Simulation summary

| formula | symmetry | theory | remark | bulk modulus B_0 [GPa] |
|---|---|---|---|---|
| MgZrRh | #129 | PET-OMAD-S (machine-learned potential) | - | 79 |
| Sc4Au2CuGa | #166 | DFT-PBEsol | - | 105 |
| Y2Pd5Ge2 | P4/mmm | MACE-MPA-0 (machine-learned potential) | - | 114 |
| Na2HgSnSe4 | #82 | PET-OMAD-S (machine-learned potential) | - | 24 |
| Sc2ZrCoCu2Al3 | #38 | DFT-PBEsol | - | 117 |
| AuCu4 | #87 | EAM (force field) | - | 200 |
| RhAg7 | #225 | PET-OMAD-S (machine-learned potential) | - | 129 |
| Cs2AuP | Cmcm | DFT (r2SCAN) | - | 19 |
| WSi3O8 | #21 | CHGNet 0.3.0 (machine-learned potential) | - | 189 |
| SrHfPt | P4/nmm | SevenNet-0 (machine-learned potential) | doubtful: it relaxed to a cell whose proportions differ from the given one's by over 8% | 40 |
| Cd2SPo | #122 | DFT-PBEsol | - | 47 |
| ordered Mg2Si0.75Ge0.25 | #221 | PET-OMat-S (machine-learned potential) | - | 62 |
| IrPtNi2Al4 | I4mm | MACE-MPA-0 (machine-learned potential) | - | 189 |
| Pd3B2 | #167 | PET-OMAD-S (machine-learned potential) | - | 213 |
| Ti6As2O | C2/m | DFT-PBEsol | - | 161 |
| Ba2In2O5 | C2/m | MACE-MPA-0+D3(BJ) (machine-learned potential) | - | 76 |
| Zr2VCoCu2 | #12 | DFT-PBEsol | - | 161 |
| Fe4Pt4Ni | #139 | EAM (force field) | - | 202 |
| Co2Pd5AuNi6 | #5 | PET-OMat-S (machine-learned potential) | - | 173 |
| RhNiAl2 | #123 | hybrid DFT (HSE06) | - | 190 |
| Sc3GeS2 | #164 | PET-OMat-S (machine-learned potential) | - | 83 |
| FeCo2Ni2 | #107 | PET-OMat-S (machine-learned potential) | - | 167 |
| ordered Sr1.5Ca1.5Sn5 | #5 | DFT (r2SCAN) | - | 37 |
| ordered ZrS0.2Se1.8 | #8 | PET-MAD-S 1.6+D3(BJ) (machine-learned potential) | - | 36 |
| CdI2-type SiS2 | P-3m1 | PET-OMat-S+D3(BJ) (machine-learned potential) | - | 51 |
| TaW2Mo4 | I4mm | DFT-PBEsol | - | 283 |
| Ba3OsRu2Rh3P6 | F222 | PET-MAD-S 1.6 (machine-learned potential) | - | 86 |
| Ca2AlTaO6 | P21/c | DFT-PBEsol | - | 185 |
| Mo3S2SeTe3 | #8 | rVV10 | - | 47 |
| VCu2 | #139 | DFT-PBEsol | - | 181 |
| BeHg3TeS3 | #160 | DFT (r2SCAN) | - | 52 |
| ordered In0.5Ga0.5P | #65 | DFT-PBEsol | - | 68 |